Simulation summary

SevenNet-l3i5 (machine-learned potential) run on SrRuNiSi2 [I-4m2, No. 119], Cu dopant on a Ni site, 1 in every 5 substituted finished: energy of substitution = 0.69 eV
r2SCAN run on VNi5 [Cmmm], neutral V vacancy, 36-atom cell finished: near-Fermi-level density of states (DOS, window half-width ≈ 0.4 eV) = 1.222 states/eV per atom
r²SCAN+SOC run on Ba2CuGa7 [Cmm2, No. 35], Cd dopant on a Ga site (site 2 of 5), 1 in every 21 substituted (remark: doubtful) finished: near-Fermi-level density of states (DOS, window half-width ≈ 0.4 eV) = 0.343 states/eV per atom
HSE06 run on Y2HfGa2 [P4/mbm], (100) surface, 10.9 Å film finished: work function φ = 3.09 eV
DSH run on YMoN3 [C2/c, No. 15] finished: median of the optical transition energies = 6.355 eV
PBEsol run on NiCu [C2/m] finished: formation enthalpy = 0.03 eV/atom
r²SCAN+D3(BJ) run on Hf2ZrSSe3Te2 [Cm, No. 8] finished: mixing energy relative to Hf3SSe3Te2 and Zr3SSe3Te2 in the Cm structure = -0.515 meV atom⁻¹
HSE06+D3(BJ) run on 1T-tantalum disulfide, O dopant on a S site, 25% O substitution finished: near-Fermi-level density of states (DOS, window half-width ≈ 0.4 eV) = 0.440 states/eV per atom